At the HSE level, MgAgSeSO$_6$ (Cm, #8) (remark: doubtful: the cell and its end members may not have kept one structure) shows an energy of mixing from MgAgSe2O6 and MgAgS2O6 in the C2/m structure of 41.53 meV/atom.